Calculations on ordered Mg₀.₇₅Zn₀.₂₅O (space group Pm) with DFT (PBEsol) yield an atomic volume of 11.9 Å^3/atom.

Calculations on Ba₃GeO₅ (space group P4̄3m) with mBEEF yield an atomic volume of 19.4 Å^3/atom.

With DFT (PBEsol), we obtain for LaScOTe2 (space group P4/nmm) an atomic volume of 25.2 Å^3/atom.

Calculations on ordered GaP₀.₅Sb₀.₅ (space group P3m1) (+0.5% uniaxial strain along [1-100]) with r2SCAN meta-GGA yield an atomic volume of 24.5 Å^3/atom.

With r2SCAN meta-GGA, we obtain for PdNiGe (space group P4/nmm) an atomic volume of 13.5 Å^3/atom.

With DFT (PBEsol), we obtain for KNaRb₂Se₂ (space group P4mm) an atomic volume of 35.2 Å^3/atom.

Calculations on MgInGaTe₂S₂ (space group P1) with r2SCAN meta-GGA yield an atomic volume of 28.8 Å^3/atom.

With MACE-MPA-0 (machine-learned potential), we obtain for Be₂SnSiP₄ (space group I4̄) (+3% biaxial strain in the (001) plane) an atomic volume of 18.9 Å^3/atom.